[r²SCAN+rVV10] α-cristobalite SiO₂(101) surface with 4.9 single silanols/nm², etch step (*O)2SiF2 + H2O(g) + H2O(g) → (*O)SiF2(OH) + *OH + H2O(g) (H2O breaking the Si-O back bond, with a second H2O as the proton's relay; once the site has reacted with 1 HF), cell area 1.63 nm²: zero-point vibrational energy (ZPVE) correction to the coadsorption energy of the two unreacted molecules = 0.22 eV, vibrational zero-point energy of the separated products relative to that of the separated reactants = 0.09 eV